Calculated properties

ordered Mg₀.₅Cd₀.₂₅Zn₀.₂₅S (space group I-42m), (001) biaxial strain, ε = +1.2%; DFT (PBE); lattice parameter a: 5.781 Å; cell parameter along the c axis: 11.08 Å; ρ: 3.181 g cm⁻³; mean NN distance: 2.423 Å; shortest center-to-vertex distance in the Cd coordination polyhedron: 2.576 Å; largest Cd–ligand distance in the first coordination shell: 2.576 Å
TaMoN₂ (space group P3m1), +1% strain along [0001], no Poisson relaxation; DFT (PBEsol); density of states N(E) averaged over approximately E_F ± 0.2 eV: 0.322 states/eV per atom; strain energy per atom: 2.370 meV per atom; uniaxial tensile stress (negative in compression): 7.594 GPa